Computed values

According to AM05, Ga replacing Cd (Ga_Cd) in H₂Cd₂SO₆ (space group C2/c) (1 in every 8 substituted) has a calculated largest gap near EF of 2.632 eV and a calculated E_LUMO − E_HOMO of 0.000 eV.